Calculated properties

| crystal | case | theory | remark | result |
|---|---|---|---|---|
| the reaction Ti(N(CH3)2)2Cl2* → Ti(N(CH3)2)Cl2* + N(CH3)2* on Al-terminated Al3Ti(110) precovered with 5.0 C2H5 per nm² | 1.4 nm² cell | harmonic transition-state theory on r2SCAN+rVV10//rev-vdW-DF2 | the same calculation in rev-vdW-DF2 missed its lab check on clean surfaces' barriers; the barrier may be too high, as the path starts above the reactants' lowest state; the saddle has no imaginary mode on a rigid slab; the program warned about an electronic state; the layer rearranges into a higher form than its reference, and a lower one may exist; may be too fast, as any rise to the separated fragments isn't counted | log10 of the rate constant of the forward reaction in s⁻¹ at 200 °C -13.1; log10 of the rate constant of the forward reaction in s⁻¹ at 300 °C -9.0; log10 of the rate constant of the forward reaction in s⁻¹ at 400 °C -6.2; decadic logarithm of the reactive sticking coefficient at 300 °C in the absence of blocking by the layer -22.6 |
| reaction Ru(hfac)2(CO)2* → Ru(CF3C(O)CC(CF3)O)(hfac)(CO)2* + H* on Ru(0001) precovered with 13.2 Al per nm² | 1.59 nm² cell, hfac: hexafluoroacetylacetonate | harmonic transition-state theory on optB88-vdW//rev-vdW-DF2 | the same calculation in rev-vdW-DF2 missed its lab check on clean surfaces' barriers; the surface itself rearranges; an adsorbed state may be short-lived; the barrier may be too high, as the path starts above the reactants' lowest state; the layer rearranges into a higher form than its reference, and a lower one may exist; the search may have missed a lower arrangement of the layer; may be too fast, as any rise to the separated fragments isn't counted | log10 of the rate constant of the forward reaction in s⁻¹ at 200 °C -2.7; log10 of the rate constant of the forward reaction in s⁻¹ at 300 °C 0.0; log10 of the rate constant of the forward reaction in s⁻¹ at 400 °C 1.9 |
| reaction Ni(PF3)* → Ni* + PF3* on Ni-terminated δ-Ni2Si(100) (axes b < a < c) precovered with 8.6 SiCl per nm² | periodic surface cell of 1.05 square nanometres | harmonic transition-state theory on rev-vdW-DF2 | this method missed its lab check on clean surfaces' barriers; the layer rearranges into a higher form than its reference, and a lower one may exist; the layer has a lower arrangement that the search missed | log10 of the rate constant of the forward reaction in s⁻¹ at 200 °C 10.4; log10 of the rate constant of the forward reaction in s⁻¹ at 300 °C 11.0; log10 of the rate constant of the forward reaction in s⁻¹ at 400 °C 11.4 |
| the reaction HCHO* → CH2* + O* on Rh(111) precovered with 9.9 CO per nm² | 1.01 nm² cell | harmonic transition-state theory on rev-vdW-DF2 | this method missed its lab check on clean surfaces' barriers | log10 of the rate constant of the forward reaction in s⁻¹ at 200 °C -3.3; log10 of the rate constant of the forward reaction in s⁻¹ at 300 °C -0.6; log10 of the rate constant of the forward reaction in s⁻¹ at 400 °C 1.3; log₁₀(k_−1/s⁻¹), reverse step, per site with θ = 1 for each reacting adsorbate, T = 300 °C 2.9; decadic logarithm of the reactive sticking coefficient at 300 °C in the absence of blocking by the layer -11.1 |